First-principles data

compound  symmetry  case  functional  remark  maximum zone-center phonon frequency (no LO-TO splitting) [cm⁻¹]
monoclinic In4AsPSb2  Cm, no. 8  shear strain of +1.2% between the [010] and [100] directions  r²SCAN  without LO-TO splitting  301